α-KBH4 (F-43m): theory against experiment

Density: calculated: r2SCAN+rVV10 1.27 g/cm³; HSE06 1.208 g/cm³; r2SCAN 1.23 g/cm³; PBE 1.187 g/cm³ | lab: 1.178 g/cm³ (cubic)
Lattice constant a: calculated: HSE06 6.669 Å; PBE 6.708 Å | lab: 6.729 Å (cubic)
Formation energy: calculated: PBE -0.396 eV/atom; PET-MAD-S 1.6 (machine-learned potential) -0.425 eV/atom; MACE-MPA-0 (machine-learned potential) -0.467 eV/atom; r2SCAN+rVV10 -0.454 eV/atom; r2SCAN -0.449 eV/atom; RPBE+D3 -0.391 eV/atom; LDA -0.522 eV/atom | lab: -227 kJ/mol, or -0.392 eV/atom (formation enthalpy, cubic, 298 K)